Computed values

WMo2GeSi5 in Cm, -3.6% uniaxial strain along [010] by WC => electronic DOS in a window of about ±0.2 eV centered on the Fermi energy 0.103 states/eV per atom
SbSe$_2$ in No. 15 by DFT-PBEsol (remark: doubtful: the gap is so narrow that the bands may be inverted) => conduction-band effective mass 0.11 m₀
LaPd3Se4 in Pm-3n, -1.5% biaxial strain in the (110) plane by PET-MAD-S 1.6 (machine-learned potential) => V/N 22 Å³/atom
LiGaO$_2$ in No. 156 by SevenNet-l3i5 (machine-learned potential) => E$_f$ -1.8 eV per atom
GaAlNP in No. 156 by PET-OMAD-S (machine-learned potential) => E$_f$ -0.5 eV per atom
W3Ge2Si4 in Fmm2, -0.8% biaxial strain in the (010) plane by DFT-PBEsol => E(ε) − E(0) 3.239 meV atom⁻¹, mean in-plane normal stress in the tension-positive convention -4.661 GPa
MnTe in No. 194, +1% (11-20) biaxial strain by DFT-PBEsol => lattice parameter a 4.012 Å, calculated density 6.960 g/cm^3, mean NN distance 2.788 Å, minimum distance from Te to its nearest neighbors 2.788 Å, d$_{max}$ from Te to its first coordination shell 2.804 Å, strain perpendicular to the (11-20) plane -0.666 %; vs lab value: unstrained MnTe (hexagonal, P63/mmc): density 6 g/cm³ (298 K); unstrained MnTe (α, NiAs type, P63/mmc): a = 4.143 Å (293 K)
C54 RuAl$_2$, uniaxial strain ε = +1% along [100] by PET-MAD-S 1.6 (machine-learned potential) => lowest optical phonon frequency at Γ (imaginary shown as negative) 122.4 cm-1